r2SCAN predicts that rock-salt NZr (spin-orbit: if heavy) has a minimum over directions of the phonon-limited resistivity ρ at 300 K (r2SCAN, with SOC correction if any) of 14.45 μΩ-cm, a maximum-to-minimum directional resistivity ratio from r2SCAN with any spin-orbit coupling correction of 1.00, a resistivity due to phonon scattering at 77 K, calculated with Ziman's formula of 1.39 μΩ-cm, a relative increase in electron-phonon resistivity with temperature at 300 K in r²SCAN (spin-orbit correction included, if any) of 0.421 % per K, a r2SCAN Drude scattering time τ of electrons at 300 K, including any SOC correction of 4.3 fs and a plasma frequency (r2SCAN, with any SOC correction) of 8.90 eV.
r2SCAN predicts that B$_{4}$MgSc [P6/mmm] (spin-orbit: if heavy) has a minimum over directions of the phonon-limited resistivity ρ at 300 K (r2SCAN, with SOC correction if any) of 9.44 μΩ-cm, a maximum-to-minimum directional resistivity ratio from r2SCAN with any spin-orbit coupling correction of 1.71, a resistivity due to phonon scattering at 77 K, calculated with Ziman's formula of 0.36 μΩ-cm, a relative increase in electron-phonon resistivity with temperature at 300 K in r²SCAN (spin-orbit correction included, if any) of 0.551 % per K, a r2SCAN Drude scattering time τ of electrons at 300 K, including any SOC correction of 20.2 fs and a plasma frequency (r2SCAN, with any SOC correction) of 4.71 eV.
r2SCAN gives GeNTi$_{2}$Zr [Cmcm] (spin-orbit: if heavy) a minimum over directions of the phonon-limited resistivity ρ at 300 K (r2SCAN, with SOC correction if any) of 14.29 μΩ-cm, a maximum-to-minimum directional resistivity ratio from r2SCAN with any spin-orbit coupling correction of 4.51, a ρ$_{ph}$(77 K) from Ziman's formula (r2SCAN, with any SOC correction) of 2.61 μΩ-cm, a relative increase in electron-phonon resistivity with temperature at 300 K in r²SCAN (spin-orbit correction included, if any) of 0.405 % per K, a r2SCAN Drude scattering time τ of electrons at 300 K, including any SOC correction of 15.9 fs and a plasma frequency (r2SCAN, with any SOC correction) of 3.31 eV.
r2SCAN gives CSeTi$_{2}$ [P6$_{3}$/mmc] (spin-orbit: if heavy) a minimum over directions of the phonon-limited resistivity ρ at 300 K (r2SCAN, with SOC correction if any) of 20.48 μΩ-cm, a maximum-to-minimum directional resistivity ratio from r2SCAN with any spin-orbit coupling correction of 1.27, a ρ$_{ph}$(77 K) from Ziman's formula (r2SCAN, with any SOC correction) of 1.31 μΩ-cm, a relative increase in electron-phonon resistivity with temperature at 300 K in r²SCAN (spin-orbit correction included, if any) of 0.461 % per K, a r2SCAN Drude scattering time τ of electrons at 300 K, including any SOC correction of 30.3 fs and a plasma energy ħω_p (r2SCAN) of 2.70 eV.